Calculated properties

r²SCAN gives Ge2 S3 Se1 Sr2 [P2<sub>1</sub>, no. 4] a net magnetization of 0.00 Bohr magnetons per atom.
r²SCAN gives ScZn2 [P63/mmc] a net magnetization of 0.00 Bohr magnetons per atom.
GGA-PBEsol gives antifluorite Li<sub>2</sub>O a net magnetization of 0.00 Bohr magnetons per atom.
r²SCAN predicts that Cu1 Pd1 Rb1 Se5 [P2<sub>1</sub>/m, no. 11] has a net magnetization of 0.00 Bohr magnetons per atom.